Simulation summary

| Formula | Symmetry | Functional | Remark | Formation enthalpy [eV atom⁻¹] | observed |
|---|---|---|---|---|---|
| Al₈Au₄PtAg₃ | P1, No. 1 | HSE | - | -0.4 | - |
| Zn₂NiRh | Fm-3m, No. 225 | HSE | doubtful: it includes the strain energy of another functional's geometry | -0.4 | - |
| CaBa₅As₆ | Amm2, No. 38 | SCAN+rVV10 | doubtful: it includes the strain energy of another functional's geometry | -1.2 | - |
| FrAt | Pm-3m, No. 221 | LAK | doubtful: it includes the strain energy of another functional's geometry | -1.7 | - |
| Mn2Ag2AlS6 | C2/m | r²SCAN | doubtful: it includes the strain energy of another functional's geometry | -0.7 | - |
| In₁₀ReMnLa₂ | I4/mmm, No. 139 | LDA | doubtful: it includes the strain energy of another functional's geometry | -0.2 | - |
| ZrTiO4 | Pmma | r2SCAN+rVV10 | doubtful: it includes the strain energy of another functional's geometry | -3.5 | ZrTiO4 (Pbcn): formation enthalpy -2024.1 kJ/mol (298 K) |
| RuCo2Cu4Au2 | Immm | PET-OMat-S (machine-learned potential) | - | 0.2 | - |